First-principles data

* α-cristobalite SiO$_{2}$(101) with 4.9 Q³ silanols/nm², O atom (in C2H8GaHfO3; bonded to Ga and Hf; accepting an H bond from O) of the adsorbed product of the step Hf-O-H* + GaMe3 → Hf-O-GaMe2* + CH4 (earlier: HfCl4 binds at O-H and loses Cl as HCl, then H2O replaces the grafted group's Cl with OH, releasing HCl (three times)), surface concentration Γ = 0.61 nm⁻²: r²SCAN ΔSCF on r²SCAN+rVV10 geometries (remark: its lab check passed, but had no case like this; the product may have lower forms) O 1s core-electron binding energy (CEBE) from the adsorbate-free substrate's vacuum level on a scale anchored to one measured line 535.75 eV, ΔBE(O 1s) vs. the substrate peak -2.22 eV, initial-state part of BE(O 1s) − BE(substrate O 1s) -1.19 eV, O 1s final-state shift vs. the substrate line -1.03 eV